CrS2 (space group Fd-3m) by rev-vdW-DF2 -> net magnetization 0.7 μB/atom
C10H8Cl2AgI2N2 (space group P-1), -2.4% biaxial strain in the (001) plane by r2SCAN+D3(BJ) -> largest Cl–ligand distance in the first coordination shell 2.669 Å, perpendicular strain ε_⊥ along the (001) normal 1.585 %